DFT results

OH-terminated α-cristobalite SiO2(101) with 4.9 single Si-OH groups per nm², band of the O-H stretch of weakly hydrogen-bonded OH bonded to Si (3 modes per cell) at the reacting site after the step O-SiMe3* + SiCl4 → O-SiCl3* + SiMe3Cl (earlier: SiMe3(NMe2) binds at O-H and loses NMe2 as HNMe2), 1.6 nm² supercell; HSE06-D3(BJ) (remark: the product may have lower forms); avg. bond length (stretching bonds): 0.960 Å